Computed values

compound, space group, case, method, remark, result, experimental value
trigonal RbSe (rubidium selenide), "P31m, #157", "Bi dopant on a Se site (site 2 of 2), 1-in-18 replacement", DFT (LDA), doubtful: it includes the strain energy of another functional's geometry, ΔE_sub 1.90 eV, -
monoclinic Mg2Zn2TeSe3, "Cm, #8", -, DFT-PBEsol, -, V/N 25.7 Å³/atom, -
okayamalite (Ca2B2SiO7), -, "(100) surface, slab thickness = 10.6 Å", optB88-vdW, doubtful: it includes the strain energy of another functional's geometry, surface energy per unit area 1.10 J m-2, -
cubic PtGeTe, "P213, #198", -, DFT-PBEsol, -, computed widest gap in the density of states around E_F 0.258 eV; computed occupied-unoccupied gap 0.258 eV, -
monoclinic AgSn2Bi intermetallic, "P21/m, #11", -, WC, doubtful: it includes the strain energy of another functional's geometry, formation energy 0.02 eV/atom, -
CsVSSe2, P-1, "(100) surface, 10.9 Å film", SOGGA, -, net spin moment 0.11 Bohr magnetons per atom, -
trigonal MgCd2S2Te(11-20), "P3m1, #156", slab thickness = 4.2 Å, DFT-PBEsol, -, electron affinity χ 3.51 eV, -
orthorhombic YFe6Ga6 intermetallic, "Immm, #71", "neutral Fe antisite on the Ga site (site 2 of 3), 26-site supercell", PBEsol+DMFT, -, largest local d moment surviving at long times in the paramagnet 1.918 Bohr magnetons; maximum equal-time d-shell moment 2.455 Bohr magnetons, -
tetragonal Cs2ZnSnSe4 (cesium zinc tin selenide), "I-42m, #121", -, DFT (r2SCAN), -, formation energy -1.00 eV/atom, -
monoclinic Sc3AsSe2, "C2/m, #12", -, PET-MAD-S 1.6 (machine-learned potential), -, lowest zone-center optical phonon frequency (negative if imaginary) 92.67 1/cm, -
Ni5GeAs2, -, "(001) film, about 11 Å thick (on the ordered crystal's own axes), with Sb for the outermost As", DFT (LDA), -, "near-Fermi-level density of states (DOS, window half-width ≈ 0.2 eV) 0.626 states/eV per atom", -
tetragonal RaCdSbF, "P4/nmm, #129", "Se dopant on a Sb site, 1-in-8 replacement", r2SCAN+rVV10+SOC, -, computed widest gap in the density of states around E_F 0.203 eV; computed occupied-unoccupied gap 0.000 eV, -
SnBiSbTe4, -, "Pb dopant on a Bi site in a sheet, 1-in-4 replacement", hybrid DFT (HSE06), -, WF 5.23 eV, -
rhombohedral AgAlS2 (silver aluminum sulfide), "R-3m, #166", "Cu dopant on an Ag site, 25% Cu doping", GW (G₀W₀@r2SCAN), -, computed widest gap in the density of states around E_F 2.570 eV; computed occupied-unoccupied gap 2.570 eV, "undoped AgAlS2 (chalcopyrite, I-42d): band gap 3.13 eV"
C11b Cr2Al, -, "Ta dopant on a Cr site, 1-in-18 replacement", DFT-PBEsol, -, "near-Fermi-level density of states (DOS, window half-width ≈ 0.4 eV) 0.784 states/eV per atom", -
orthorhombic TiMo5IrAg intermetallic, "Pmm2, #25", "Pb dopant on an Ag site, 1-in-4 replacement", DFT (r2SCAN), -, ΔE_sub 0.10 eV, -
orthorhombic Cs2AgPbBr3Cl3, "Fmm2, #42", -, SevenNet-0 (machine-learned potential), -, formation energy -1.32 eV/atom, -
Ti6AlSn, P-3m1, -, r2SCAN+rVV10, doubtful: it includes the strain energy of another functional's geometry, formation energy -0.32 eV/atom, -
Sb2SSeTe, -, 2D sheet, HSEsol, -, computed widest gap in the density of states around E_F 0.798 eV; computed occupied-unoccupied gap 0.798 eV, -
hexagonal AgCuFe2O4 (silver copper iron oxide), "P-6m2, #187", "Cd dopant on an Ag site, 1-in-4 replacement", DFT (r2SCAN), -, ΔE_sub -0.17 eV, -
tetragonal PdAuSn intermetallic, "I4mm, #107", "(110) surface, slab thickness = 15.0 Å", r2SCAN+SOC, -, "near-Fermi-level density of states (DOS, window half-width ≈ 0.2 eV) 0.321 states/eV per atom", -
orthorhombic CsLiI2 (cesium lithium iodide), "Immm, #71", "(001) surface, slab thickness = 8.6 Å", hybrid DFT (HSE06), -, electron affinity χ 1.91 eV, -
tetragonal LaZr2Ir2 intermetallic, "I4/mmm, #139", -, PET-OMAD-S (machine-learned potential), -, lowest zone-center optical phonon frequency (negative if imaginary) 51.68 1/cm, -
monoclinic Pd4Au3In2 intermetallic, "C2/m, #12", -, HSEsol, -, "near-Fermi-level density of states (DOS, window half-width ≈ 0.4 eV) 0.246 states/eV per atom", -
Ca3Ag4Al7, P-1, "neutral Ag vacancy (6-fold site), 28-atom cell, from the pure elements", hybrid DFT (HSE06), doubtful: it includes the strain energy of another functional's geometry, formation enthalpy 0.98 eV, -
Ir7Ni, Fm-3m, -, DFT-PBEsol, -, "near-Fermi-level density of states (DOS, window half-width ≈ 0.4 eV) 1.121 states/eV per atom; spin polarization near the Fermi level 0.37 %; maximum local spin moment 0.887 Bohr magnetons", -
triclinic LiC2HO2(010), "P-1, #2", slab thickness = 14.1 Å, r2SCAN+rVV10, -, electron affinity χ 3.24 eV, -
rhombohedral La3Pd4 intermetallic, "R-3, #148", "Ba dopant on a La site, 1-in-12 replacement", rev-vdW-DF2, -, "near-Fermi-level density of states (DOS, window half-width ≈ 0.4 eV) 0.575 states/eV per atom", -
tetragonal Ca2YAg intermetallic, "P4mm, #99", -, DFT (r2SCAN), -, formation energy -0.12 eV/atom, -
orthorhombic Zr2InN (zirconium indium nitride), "Cmcm, #63", "(001) surface, slab thickness = 9.2 Å", r2SCAN+SOC, -, "near-Fermi-level density of states (DOS, window half-width ≈ 0.2 eV) 0.530 states/eV per atom", -
Sr4SbBr5, C2/m, "(100) surface, 9.2 Å film", DFT-PBEsol, -, ionisation energy 3.64 eV, -
fluorite CeO2, -, "neutral Zn in an interstitial position, 24-site supercell", DFT-PBEsol, -, net spin magnetic moment per cell 1.968 Bohr magnetons; maximum local spin moment 0.334 Bohr magnetons, -